{"compound": "Y6Te3SeS2", "space_group": "C2/m", "method": "r²SCAN+rVV10", "CIE 1976 lightness": 71, "CIE a*": 0.00, "CIELAB b*": 21, "CIELAB chroma C*": 21}
{"compound": "InPtRu₂Sc₄", "space_group": "R3̄m, No. 166", "method": "r²SCAN", "CIE 1976 lightness": 71, "CIE a*": 1, "CIELAB b*": 3, "CIELAB chroma C*": 3}